DFT results

(110) HfTi₂ surface (space group No. 12), 11.5 Å thick film / DFT (LDA) / mean density of states in a window of roughly ±0.2 eV centred on E_F 1.268 states/eV per atom
Y₃Au₂, (100) thin film, around 8 Å in thickness / DFT-PBEsol / mean density of states in a window of roughly ±0.2 eV centred on E_F 1.164 states/eV per atom